Computed values

[HSE06 hybrid DFT] Sr2HfS4(010) surface (space group Pbam, orthorhombic), outermost layer S, subsurface Hf, from the bulk band edges: electron affinity = 4.11 eV